DFT results

* rhombohedral Ca₁₃Mg₈Te₇O₄₂ in R3: DFT-r2SCAN calculated density 4.63 g cm⁻³, energy above the lowest-energy combination of other phases 32 meV/atom, energy of cohesion 5.02 eV atom⁻¹
* monoclinic Bi₂Se₃ in C2/m: r2SCAN+rVV10 lowest zone-center optical phonon frequency 39 1/cm
* orthorhombic KWSbO₆ in Imma: DFT-r2SCAN calculated density 5.43 g cm⁻³, energy above the lowest-energy combination of other phases 14 meV/atom, energy of cohesion 5.21 eV atom⁻¹; vs measured: KWSbO6 (pyrochlore-related, Fd-3m): density = 5.4886 g/cm³ (powder, calculated from X-ray cell)
* orthorhombic BiI₂Br in Imm2: DFT-r2SCAN net magnetization 0.00 μB/atom